First-principles data

When Ca2NiTaO6 in P21/m is calculated with r2SCAN+U, the mean Bader charge (Ca) is 1.61 e, the mean Bader charge (Ni) is 1.46 e, the mean Bader charge (Ta) is 2.96 e and the mean Bader charge (O) is -1.27 e.

We ran r2SCAN on orthorhombic Nb<sub>2</sub>Al<sub>3</sub> in No. 43 and found that its mean Bader charge (Nb) is 0.20 e and its mean Bader charge (Al) is -0.14 e.

We ran r2SCAN+U on triclinic Mn<sub>5</sub>OF<sub>11</sub> in No. 1 and found that its mean Bader charge (Mn) is 1.87 e, its mean Bader charge (O) is -1.08 e and its mean Bader charge (F) is -0.75 e.

When ZrCuP in I4/mmm is calculated with r2SCAN, the mean Bader charge (Zr) is 1.54 e, the mean Bader charge (Cu) is -0.01 e and the mean Bader charge (P) is -1.54 e.

When monoclinic BaBiCuSe<sub>3</sub> in No. 11 is calculated with r2SCAN+rVV10, the mean Bader charge (Ba) is 1.43 e, the mean Bader charge (Bi) is 1.22 e, the mean Bader charge (Cu) is 0.32 e and the mean Bader charge (Se) is -0.99 e.

We ran r2SCAN on Ba2Pd5Zn12 in R-3m and found that its mean Bader charge (Ba) is 1.18 e, its mean Bader charge (Pd) is -0.57 e and its mean Bader charge (Zn) is 0.04 e.

We ran r2SCAN on rhombohedral LaHfPd<sub>2</sub> in No. 166 and found that its mean Bader charge (La) is 1.49 e, its mean Bader charge (Hf) is 1.39 e and its mean Bader charge (Pd) is -1.44 e.

When CaIrPtGe2 in P4/nmm is calculated with r2SCAN, the mean Bader charge (Ca) is 1.46 e, the mean Bader charge (Ir) is -0.85 e, the mean Bader charge (Pt) is -1.32 e and the mean Bader charge (Ge) is 0.36 e.

We ran r2SCAN+rVV10 on monoclinic C<sub>15</sub>H<sub>19</sub>NO<sub>4</sub>S in No. 4 and found that its mean Bader charge (C) is 0.30 e, its mean Bader charge (H) is 0.08 e, its mean Bader charge (O) is -1.23 e, its mean Bader charge (N) is -1.23 e and its mean Bader charge (S) is 0.01 e.

When triclinic C<sub>34</sub>H<sub>26</sub>O<sub>4</sub> in No. 2 is calculated with r2SCAN+rVV10, the mean Bader charge (C) is 0.10 e, the mean Bader charge (H) is 0.04 e and the mean Bader charge (O) is -1.14 e.

When Ni2GaO2(BO3) in Pbam is calculated with r2SCAN+U, the mean Bader charge (Ni) is 1.35 e, the mean Bader charge (Ga) is 2.00 e, the mean Bader charge (B) is 2.41 e and the mean Bader charge (O) is -1.42 e.

When tetragonal Li<sub>2</sub>TiIr<sub>2</sub>ZnGa<sub>2</sub> in No. 115 is calculated with r2SCAN, the mean Bader charge (Li) is 0.84 e, the mean Bader charge (Ti) is 1.43 e, the mean Bader charge (Ir) is -1.81 e, the mean Bader charge (Zn) is 0.20 e and the mean Bader charge (Ga) is 0.16 e.

We ran r2SCAN on SrHfWO6 in P-31c and found that its mean Bader charge (Sr) is 1.72 e, its mean Bader charge (Hf) is 2.70 e, its mean Bader charge (W) is 3.15 e and its mean Bader charge (O) is -1.26 e.

When monoclinic SrZn<sub>3</sub>Ga<sub>2</sub> in No. 12 is calculated with r2SCAN, the mean Bader charge (Sr) is 1.35 e, the mean Bader charge (Zn) is -0.09 e and the mean Bader charge (Ga) is -0.54 e.

When tetragonal Hf<sub>2</sub>ZrPd in No. 123 is calculated with r2SCAN, the mean Bader charge (Hf) is 0.55 e, the mean Bader charge (Zr) is 0.47 e and the mean Bader charge (Pd) is -1.56 e.

We ran r2SCAN on Fe2TiGe in P4/mmm and found that its mean Bader charge (Fe) is -0.16 e, its mean Bader charge (Ti) is 1.29 e and its mean Bader charge (Ge) is -0.98 e.

We ran r2SCAN on orthorhombic La<sub>5</sub>PdIn<sub>2</sub> in No. 55 and found that its mean Bader charge (La) is 1.08 e, its mean Bader charge (Pd) is -1.92 e and its mean Bader charge (In) is -1.73 e.

When rhombohedral Sc<sub>2</sub>SbTe in No. 166 is calculated with r2SCAN+rVV10, the mean Bader charge (Sc) is 1.56 e, the mean Bader charge (Sb) is -1.72 e and the mean Bader charge (Te) is -1.40 e.

When VCuZnAl in P4mm is calculated with r2SCAN, the mean Bader charge (V) is 0.44 e, the mean Bader charge (Cu) is -0.77 e, the mean Bader charge (Zn) is -0.23 e and the mean Bader charge (Al) is 0.56 e.

We ran r2SCAN+rVV10 on BaHfSe3 in P63/mmc and found that its mean Bader charge (Ba) is 1.55 e, its mean Bader charge (Hf) is 2.03 e and its mean Bader charge (Se) is -1.19 e.

When monoclinic Ba<sub>4</sub>LuPt<sub>3</sub>O<sub>12</sub> in No. 12 is calculated with r2SCAN, the mean Bader charge (Ba) is 1.62 e, the mean Bader charge (Lu) is 2.18 e, the mean Bader charge (Pt) is 1.58 e and the mean Bader charge (O) is -1.12 e.

When Rb2K3NpS6 in C2/m is calculated with r2SCAN+rVV10, the mean Bader charge (Rb) is 0.80 e, the mean Bader charge (K) is 0.82 e, the mean Bader charge (Np) is 2.03 e and the mean Bader charge (S) is -1.01 e.

When SrLaAg2 in Fm-3m is calculated with r2SCAN, the mean Bader charge (Sr) is 1.28 e, the mean Bader charge (La) is 1.30 e and the mean Bader charge (Ag) is -1.29 e.

When Ni4Pt5Ag in P4/mmm is calculated with r2SCAN, the mean Bader charge (Ni) is 0.45 e, the mean Bader charge (Pt) is -0.41 e and the mean Bader charge (Ag) is 0.22 e.